compound & case & functional & remark & TS energy vs. gas-phase reactant [eV] \\
\hline
reaction Al(Me-amd)(CH3)2* → Al(CH3)2* + Me-amd* on Ru(0001) & Me-amd: N,N'-dimethylacetamidinate & r2SCAN+rVV10//rev-vdW-DF2 & the same calculation in rev-vdW-DF2 missed its lab check & -2.76 \\
decomposition of adsorbed SiF$_3$CH$_3$ to adsorbed CH$_3$ and adsorbed SiF$_3$ on the Mo(110) surface & - & RPBE//rev-vdW-DF2 & the saddle is mainly another motion than the bond's breaking & 1.09 \\